Calculated properties

pristine Ru(0001) against a methylated amorphous SiO2 model of SiOCH bearing 2.8 Si-CH3 and 1.4 OH groups per nm², initial uptake of bis(ethylcyclopentadienyl)ruthenium with no inhibitor, P_prec = 10 Pa | transition-state theory on rev-vdW-DF2//r2SCAN+rVV10 (no better than guessing on published processes) (remark: this method missed its lab check on sticking probabilities; first steps on ideal surfaces, not a film's selectivity; one patch of a glass that a learned potential made; the slab may have a lower form; this approach missed its lab check on selectivity; uptake on Ru(0001) may be too high; uptake on SiOCH may be too high) | log10 of the uptake rate on Ru(0001) over that on SiOCH (250 °C): 17.8 | log10 of the uptake rate on Ru(0001) over that on SiOCH (350 °C): 15.0